{"formula": "Zn in the Σ = 5 (310) symmetric tilt boundary of fcc Cu, tilt axis [001]", "case": "Cu-site substitution, solute areal density 2.47 nm⁻²", "xc": "r2SCAN", "nearest-neighbour Zn–Cu spacing (minimum) [Å]": 2.58, "Bader partial charge on the Zn solute [e]": 0.35, "grain boundary expansion relative to the clean boundary, measured along the boundary normal [Å]": 0.03}